First-principles data

Compound; Space group; System; Theory; Remark; Result
trigonal TiPt2S2Se4; P3m1; pressurized to 0.5 GPa; GFN1-xTB (tight binding); doubtful: it relaxed to a cell whose proportions differ from the given one's by over 8%; DOS within ~0.2 eV of E_F 1.181 states/eV per atom
monoclinic Te2SeSO8; Cm; uniaxial [100] strain of -0.8%; GGA-PBEsol; -; V/N 15 Å³ per atom
tetragonal FeSnAl; I4mm; -; r2SCAN meta-GGA; -; ΔE_f 0.2 eV per atom
tetragonal Na2SeCl2Br4; I4/m; -; r2SCAN meta-GGA; -; calculated band-gap energy 2.4 eV
NiAs-type CrTe; -; -; HSE06 hybrid DFT; doubtful: it includes the strain energy of another functional's geometry; ΔE_f -0.4 eV per atom
orthorhombic Hf3TiTa4Si4; Amm2; uniaxial [010] strain of -3%; r2SCAN meta-GGA; -; "DOS within ~0.4 eV of E_F 0.448 states/eV per atom; energy relative to the unstrained structure 18.64 meV/atom; σ (uniaxial, tension positive) -11.77 GPa"
rhombohedral Ta2CoAl3; R-3m; -; WC; -; DOS within ~0.2 eV of E_F 0.801 states/eV per atom
rhombohedral K3TeO3F3; R3; ε_biax = +1.5% in the (0001) plane; GGA-PBEsol; -; calculated band-gap energy 2.6 eV